Simulation summary

| Compound | Case | Method | Electron affinity [eV] |
|---|---|---|---|
| CdZnS2 | (110) film, about 10 Å thick ({21-30} on the underlying hexagonal axes), with O for the outermost S | HSE06 | 3.70 |